First-principles data

We ran r2SCAN ΔSCF on r2SCAN+rVV10 geometries on an S atom (bonded to H and C, and to Zr of the surface) of intact adsorbed PhSH on hydroxylated m-ZrO₂(-111) at a bridging OH coverage of 4.5 nm⁻² (adsorbed at a surface density of 0.75 × 10¹⁴ per cm²) (remark: its lab check passed, but had no case like this; at best metastable, as a reacted form is lower) and found that its S 2p3/2 BE (vs. E_vac of the adsorbate-free surface, one-point calibration to experiment) is 168.83 eV. When an S atom (bonded to 2 H, and to 2 W of the surface) of intact adsorbed H2S on bare W(110) (coverage 0.88 per nm²) is calculated with PBEsol ΔSCF on r2SCAN+rVV10 geometries (remark: its lab check passed, but had no case like this; at best metastable, as a reacted form is lower), the S 2p3/2 BE (vs. EF, one-point calibration to experiment) is 164.26 eV. We ran r2SCAN ΔSCF on r2SCAN+rVV10 geometries on an S atom (bonded to O) of intact adsorbed SOCl2 on clean TiN(100) (adsorbed at a surface density of 0.86 × 10¹⁴ per cm²) (remark: its lab check passed, but had no case like this; partly dissociated, with a bond stretched by over 18%; at best metastable, as a reacted form is lower) and found that its S 2p3/2 BE (vs. EF, one-point calibration to experiment) is 162.57 eV.